DFT results

Mg5PdAl (P4/mmm) was studied in DFT-r2SCAN, where its mean atomic volume equals 20.3 Å³/atom.

TiTa4 (R-3m) (-2.4% biaxial strain in the (0001) plane) was studied in HISS, where its mean atomic volume equals 17.4 Å³/atom.